{"compound": "Zn substituting for Si at the (011) twin boundary in C54 TiSi2", "system": "substituting for Si 1.1 Å from the boundary plane, one solute atom per 1.13 nm², with a the shortest axis and c the longest", "method": "r2SCAN", "remark": "not checked against measurements", "segregation energy from a substitutional site in bulk TiSi2 (negative if bound) [eV]": -0.19}